According to r2SCAN+SOC, Ru3Al5 (space group P4mm) has a volume per atom of 14.6 Å3/atom.